InSiPS2 [C222_1]; r2SCAN+rVV10; computed minimum vertical gap between the valence and conduction bands 1.87 eV
Mn2BeSi3 [Amm2]; r2SCAN; computed minimum vertical gap between the valence and conduction bands 0.88 eV
B4O5S [C2]; HSE06; computed minimum vertical gap between the valence and conduction bands 5.13 eV
FeIn2AlO6 [Pmmn]; r2SCAN+U; computed minimum vertical gap between the valence and conduction bands 2.67 eV